DFT results

InF3(01-12), reaction In(dmae)* + F* + Hdmae(g) → In(dmae)2* + HF(g) (dmae = 2-dimethylaminoethoxide) at a top In atom (originally bonded to 6 F), periodic surface cell, 1.17 nm² in area by r2SCAN+rVV10 (remark: not checked against measurements) → reaction energy of the ligand's uptake -0.50 eV
5-fold site on the GaF3(01-12) surface, reaction Ga(N2H4)* + N2H4(g) → Ga(N2H4)2* at a top Ga atom (originally bonded to 5 F), periodic surface cell, 2.01 nm² in area by ωB97M-V//r2SCAN+rVV10 (remark: not checked against measurements; a state may be metastable) → reaction energy of the ligand's uptake -1.58 eV
LaCl3(10-10), reaction La(acnac)* + Cl* + Hacnac(g) → La(acnac)2* + HCl(g) (acnac = 4-iminopent-2-en-2-olate) at a top La atom (originally bonded to 8 Cl), periodic surface cell, 1.96 nm² in area by r2SCAN+rVV10 (remark: not checked against measurements) → reaction energy of the ligand's uptake 0.04 eV
SnF4(001), reaction Sn(CF3COO)3* + F* + CF3COOH(g) → Sn(CF3COO)4* + HF(g) at a top Sn atom (originally bonded to 6 F), 1.65 nm² cell by r2SCAN+rVV10 (remark: not checked against measurements; a state may be metastable) → reaction energy of the ligand's uptake 0.13 eV
fluorinated anatase TiO2(101) with an F coverage of 10.3 nm⁻², reaction Ti(Me2amd)2* + F* + H(Me2amd)(g) → Ti(Me2amd)3* + HF(g) (Me2amd = N,N'-dimethylacetamidinate) at a top Ti atom (originally bonded to 4 O and 2 F), periodic surface cell, 1.16 nm² in area by r2SCAN+rVV10 (remark: not checked against measurements; a state may be metastable; crowded by its periodic images) → reaction energy of the ligand's uptake 1.44 eV
AgCl(100), reaction Ag* + Cl* + HBr(g) → AgBr* + HCl(g) at a top Ag atom (originally bonded to 4 Cl), periodic surface cell, 1.81 nm² in area by RPBE//r2SCAN+rVV10 (remark: not checked against measurements; the whole slab distorted, so it may not be the real surface) → reaction energy of the ligand's uptake -0.13 eV
CuCl(110), reaction Cu* + Cl* + Hdmae(g) → Cu(dmae)* + HCl(g) (dmae = 2-dimethylaminoethoxide) at a top Cu atom (originally bonded to 3 Cl), periodic surface cell, 1.60 nm² in area by r2SCAN+rVV10 (remark: not checked against measurements; the whole slab distorted, so it may not be the real surface) → reaction energy of the ligand's uptake 0.18 eV
pristine hexagonal La2O3(0001), reaction LaCl3* + CO(g) → LaCl3(CO)* at a top La atom (originally bonded to 6 O), periodic surface cell, 1.20 nm² in area by HSE06-D3(BJ)//r2SCAN+rVV10 (remark: not checked against measurements; a state may be metastable) → reaction energy of the ligand's uptake -0.07 eV
MgCl2(10-14), reaction Mg* + Cl* + Hdmae(g) → Mg(dmae)* + HCl(g) (dmae = 2-dimethylaminoethoxide) at a top Mg atom (originally bonded to 5 Cl), periodic surface cell, 1.56 nm² in area by ωB97M-V//r2SCAN+rVV10 (remark: not checked against measurements) → reaction energy of the ligand's uptake -0.78 eV
HfF4(-111), reaction Hf* + F* + HCl(g) → HfCl* + HF(g) at a top Hf atom (originally bonded to 6 F), periodic surface cell, 1.78 nm² in area by rev-vdW-DF2//r2SCAN+rVV10 (remark: not checked against measurements) → reaction energy of the ligand's uptake 0.24 eV
BaF2(111), reaction Ba(py)* + pyridine(g) → Ba(py)2* (py = pyridine) at a top Ba atom (originally bonded to 7 F), periodic surface cell, 1.48 nm² in area by HSE06-D3(BJ)//r2SCAN+rVV10 (remark: not checked against measurements; a state may be metastable) → reaction energy of the ligand's uptake -0.55 eV
SrF2(111), reaction Sr* + F* + SiI4(g) → SrI* + SiFI3(g) at a top Sr atom (originally bonded to 7 F), periodic surface cell, 1.29 nm² in area by r2SCAN+rVV10 (remark: not checked against measurements) → reaction energy of the ligand's uptake -0.83 eV
GaN(0001) with 0.75 ML F (relative to top-layer Ga), reaction GaBr* + F* + SiBr4(g) → GaBr2* + SiFBr3(g) at a top Ga atom (originally bonded to 3 N and 3 F), periodic surface cell, 1.40 nm² in area by HSE06-D3(BJ)//r2SCAN+rVV10 (remark: not checked against measurements; a state may be metastable; the polar slab has an unscreened field) → reaction energy of the ligand's uptake -1.23 eV
β-PbF2(111), reaction Pb* + F* + SiBr4(g) → PbBr* + SiFBr3(g) at a top Pb atom (originally bonded to 7 F), 1.35 nm² cell by r2SCAN+rVV10 (remark: not checked against measurements; may include a rearrangement of the surface) → reaction energy of the ligand's uptake -1.20 eV
fluorinated m-ZrO2(-111), F areal density 18.0 × 10¹⁴ cm⁻², reaction Zr* + F* + Ga(NMe2)3(g) → Zr(NMe2)* + GaF(NMe2)2(g) at a top Zr atom (originally bonded to 6 F; already out on the surface, 6.4 Å from its lattice site), 1.33 nm² cell of a rebuilt version of the surface by rev-vdW-DF2//r2SCAN+rVV10 (remark: not checked against measurements; includes a rearrangement of the surface; the surface has many rebuilt forms, and lower ones may exist; the surface is metastable, as it has a lower form) → reaction energy of the ligand's uptake 0.13 eV
MgF2(110), reaction Mg* + F* + CF3COOH(g) → Mg(CF3COO)* + HF(g) at a top Mg atom (originally bonded to 5 F), periodic surface cell, 1.58 nm² in area by ωB97M-V//r2SCAN+rVV10 (remark: not checked against measurements) → reaction energy of the ligand's uptake -0.50 eV
amorphous SiO2 with a free OH coverage of 1.4 per nm², reaction Si(Me2amd)2* + H(Me2amd)(g) → Si(Me2amd)3* + H* (on O) (Me2amd = N,N'-dimethylacetamidinate) at a top Si atom (originally bonded to 4 O), periodic surface cell, 1.45 nm² in area by r2SCAN+rVV10 (remark: not checked against measurements; a state may be metastable; another Si also takes a fifth neighbour, which the equation doesn't show; one patch of a glass that a learned potential made; the site is in a strained three-membered ring; the surface is metastable, as it has a lower form) → reaction energy of the ligand's uptake 0.21 eV
bare bixbyite Sc2O3(111) surface, reaction Sc(CH3COO)* + CH3COOH(g) → Sc(CH3COO)2* + H* (on O) at a top Sc atom (originally bonded to 5 O), periodic surface cell, 1.67 nm² in area by ωB97M-V//r2SCAN+rVV10 (remark: not checked against measurements; a state may be metastable) → reaction energy of the ligand's uptake -2.26 eV
CoCl2(10-14) with a single CoCl2 unit added, reaction Co* + Cl* + HI(g) → CoI* + HCl(g) at the added Co atom (originally bonded to 4 Cl), periodic surface cell, 1.49 nm² in area by r2SCAN+rVV10 (remark: not checked against measurements) → reaction energy of the ligand's uptake -0.31 eV
β-ZrF4(100), reaction Zr(OH)* + F* + H2O(g) → Zr(OH)2* + HF(g) at a top Zr atom (originally bonded to 6 F), 1.54 nm² cell by rev-vdW-DF2//r2SCAN+rVV10 (remark: not checked against measurements) → reaction energy of the ligand's uptake 0.29 eV
ZnF2(101), reaction Zn* + F* + CH4(g) → Zn(CH3)* + HF(g) at a top Zn atom (originally bonded to 5 F), periodic surface cell, 1.32 nm² in area by r2SCAN+rVV10 (remark: not checked against measurements) → reaction energy of the ligand's uptake 2.08 eV
alpha-AlF3 (01-12) slab with one surplus AlF3 formula unit on the surface, reaction Al(dmae)2* + F* + Hdmae(g) → Al(dmae)3* + HF(g) (dmae = 2-dimethylaminoethoxide) at the added Al atom (originally bonded to 5 F), periodic surface cell, 1.92 nm² in area by r2SCAN+rVV10 (remark: not checked against measurements) → reaction energy of the ligand's uptake -0.25 eV
MnCl2(10-14), reaction Mn(Me2amd)* + Cl* + H(Me2amd)(g) → Mn(Me2amd)2* + HCl(g) (Me2amd = N,N'-dimethylacetamidinate) at a top Mn atom (originally bonded to 5 Cl), 1.58 nm² cell by ωB97M-V//r2SCAN+rVV10 (remark: not checked against measurements) → reaction energy of the ligand's uptake 0.49 eV
amorphous HfOF2, reaction HfI2* + F* + SiI4(g) → HfI3* + SiFI3(g) at a top Hf atom (originally bonded to 6 F), 1.39 nm² cell by HSE06-D3(BJ)//r2SCAN+rVV10 (remark: not checked against measurements; a state may be metastable; one site of one small amorphous model) → reaction energy of the ligand's uptake -0.14 eV